Within DFT (LDA), a CsCl-type PtAl(110) slab (t_film = 8.7 Å) is found to have a work function φ of 4.78 eV.

Within PET-OMat-S+D3(BJ) (machine-learned potential), a 2D form of ordered In0.5Ga0.5Se [R3m] (number of layers: 4) is found to have an energy of cleavage of 0.32 J m-2.

Cs2SnICl5 [I4mm] was studied in DFT-PBE, where its mean atomic volume equals 37.2 Å³/atom.

Within DFT (LDA), Si2CGe [R3m] is found to have an electronic DOS in a window of about ±0.2 eV centered on the Fermi energy of 0.197 states/eV per atom and a mean Fermi speed of 7.823 10⁵ m/s.

Within PET-OMat-S (machine-learned potential), Nb5VN3 [Cm] is found to have a mean atomic volume of 13.3 Å³/atom.

an YNbO4(100) slab [P21] (t_film = 5.1 Å) was studied in DFT-PBE, where its EA equals 4.07 eV.

Within BLYP, CuAlHf2O6 [R3] is found to have a heat of formation of -2.91 eV atom⁻¹.

A neutral P vacancy (site 2 of 3) in Li3AgBe4P4 [I4mm] (24-atom cell) was studied in RPBE, where its calculated maximum bandgap in the neighbourhood of the Fermi energy equals 0.533 eV and its calculated energy gap between occupied and unoccupied states equals 0.000 eV.

Within DFT-PBEsol, LaGa2 [P6/mmm] is found to have an electronic DOS in a window of about ±0.4 eV centered on the Fermi energy of 0.578 states/eV per atom.

Within DFT-PBE, Si_Al in AlBN2 [P3m1] (1 of 9 replaced) (remark: doubtful: it includes the strain energy of another functional's geometry) is found to have a substitution energy E_sub of 2.60 eV.

CuRh3 [Pm-3m] was studied in DFT-PBEsol, where its Poisson's ratio νH in the Hill approximation equals 0.314, its longitudinal acoustic velocity (polycrystalline average) equals 5.823 km s⁻¹, its transverse wave speed cT in a polycrystalline solid equals 3.031 km s⁻¹ and its Debye temperature from elastic constants equals 428.2 K.

Within HSE06@PBE, a MgS(10-10) slab [P63mc] (t_film = 10.5 Å) is found to have an ionization energy of 5.04 eV.